Calculated properties

We ran r2SCAN on a (010) slab of SrPd (#63) and found that its work function φ is 2.53 eV.